Simulation summary

Calculations on HfZr3Ge4Sb4 (space group I4mm) with PBEsol yield a bulk elastic modulus of 110 GPa.
Calculations on Al3GaP2AsSb (space group Pmm2) with HISS yield a bulk elastic modulus of 81 GPa.